Mn3Co2Ge5 (space group P21/m) was studied in r2SCAN, where its density equals 6.70 g/cm³, its energy above competing phases equals 75 meV/atom, its cohesive energy equals 3.95 eV/atom and its states at Fermi level equals 0.24 per eV per atom.

LuNbO<sub>3</sub> (space group P-1) was studied in r2SCAN, where its density equals 8.51 g/cm³ and its cohesive energy equals 7.04 eV/atom.